{"formula": "Ti4Sb4TeSe3", "sg": "C2, no. 5", "xc": "PET-MAD-S 1.6 (machine-learned potential)", "volume [Å³/atom]": 21.9}
{"formula": "GaCo3Fe2", "sg": "P-3m1, no. 164", "xc": "PET-OMat-S (machine-learned potential)", "min. optical phonon freq. at Γ (imag. as negative) [1/cm]": 94.93}
{"formula": "ScFeCo2Sb2", "sg": "Pmn21", "case": "(100) surface, 8.3 Å film", "xc": "BEEF-vdW", "remark": "doubtful: it includes the strain energy of another functional's geometry", "surface formation energy [J/m^2]": 1.32}
{"formula": "La8Ir3", "sg": "R-3", "xc": "MACE-MPA-0 (machine-learned potential)", "elastic stiffness c44 [GPa]": 13.33, "Poisson's ratio (Voigt–Reuss–Hill average)": 0.347, "v_L (polycrystal) [km s⁻¹]": 2.280, "transverse acoustic velocity v_T in polycrystalline form [km s⁻¹]": 1.104, "Debye characteristic temperature from elastic data [K]": 115.2}